Calculated properties

## Al4RhNi (space group P4/mmm)
DFT-HSE06 results
remark: doubtful: it includes the strain energy of another functional's geometry
energy of mixing from RhAl2 and NiAl2 in the Fm-3m structure: 4.357 meV/atom